Simulation summary

Compound & Space group & Functional & Remark & Shear sound speed (polycrystalline) [km/s] & ΘD (elastic) [K] \\
\hline
Co₂Ir₃NiW₂ & Pm & MACE-MPA-0 (machine-learned potential) & - & 3.005 & 420.8 \\
AgPd₂Cr & P4/mmm & PBEsol & - & 2.596 & 352.1 \\
Y₂Ba₂Te₃SeH₂ & Fmmm & PET-OMAD-S (machine-learned potential) & - & 2.218 & 238.5 \\
K₄IBrCl₂F₄ & Amm2 & PET-MAD-S 1.6 (machine-learned potential) & - & 1.609 & 186.7 \\
Mo₂WTa & Immm & PBEsol & - & 2.905 & 384.3 \\
Sr4CuPd3 & Pm & PET-MAD-S 1.6 (machine-learned potential) & - & 1.768 & 183.3 \\
In₅Al₇Fe₉ & P1 & PET-OMat-S (machine-learned potential) & - & 2.702 & 361.4 \\
NbTa₃Si₃ & Cmcm & SevenNet-l3i5 (machine-learned potential) & - & 1.961 & 262.2 \\
GaAl₃Mg₂S₄Se₄ & P1 & PET-OMAD-S (machine-learned potential) & - & 2.461 & 285.6 \\
PdVTa₄ & Amm2 & MACE-MPA-0 (machine-learned potential) & - & 1.971 & 257.7 \\
Si₅Ge₂CSn₂ & Cm & GFN1-xTB (tight binding) & - & 2.930 & 353.0 \\
Bi₄Cd₃SrK₄ & I4̄2m & PET-OMAD-S (machine-learned potential) & - & 1.243 & 125.7 \\
Pb3S2Te & C2/c & PBEsol & - & 1.859 & 202.4 \\
Tl2HgBr4 & C2/m & PBEsol & - & 0.927 & 96.42 \\
GaAlAu₂Ge₂Se₈ & C2 & PET-MAD-S 1.6 (machine-learned potential) & - & 1.835 & 208.5 \\
MoNbW₄Ge₄Si₈ & Amm2 & SevenNet-0 (machine-learned potential) & - & 2.502 & 343.9 \\
WNb₂Si₄Ge₂ & C2 & r2SCAN & - & 4.316 & 578.8 \\
GaMnGe & P4/nmm & PBEsol & - & 2.856 & 390.1 \\
PtNi₄U & R3m & MACE-MPA-0 (machine-learned potential) & - & 2.290 & 315.1 \\
LaUW2B8 & Amm2 & PET-OMat-S (machine-learned potential) & - & 4.092 & 603.8 \\
TiCuNi4 & R3m & r2SCAN & - & 3.379 & 496.2 \\
Cd₆Te₄SSe & Cm & Stillinger-Weber (force field) & - & 2.016 & 212.5 \\
Ga₃AlO₄ & C2 & PBEsol & - & 3.337 & 467.5 \\
Cu5AgSn2Sb2 & Pm & PET-OMat-S (machine-learned potential) & - & 1.392 & 178.6 \\
In₆Rh₇PtSc₂ & Pm & PET-OMat-S (machine-learned potential) & - & 2.268 & 294.6 \\
In₄Ir₄CaSr & Cmmm & PET-OMAD-S (machine-learned potential) & - & 1.558 & 188.2 \\
Ir₄V₂Ti₂ScY & C222 & MACE-MPA-0 (machine-learned potential) & doubtful: it relaxed to a cell whose proportions differ from the given one's by over 8% & 1.940 & 247.3 \\
La8Sb3As2S3 & C2/m & MACE-MPA-0 (machine-learned potential) & - & 2.446 & 260.0 \\
SnZn₂Cu₄GeSeS₃Te₄ & Cm & PET-OMat-S (machine-learned potential) & - & 2.086 & 239.3 \\
AlFe₅Mn₂ & I4/mmm & PBEsol & - & 3.259 & 491.3 \\
ZnMgSe₂ & Pna2₁ & PBEsol & - & 2.142 & 247.5 \\
Ni₂V₅Nb & P4̄m2 & SevenNet-0 (machine-learned potential) & - & 2.640 & 372.1 \\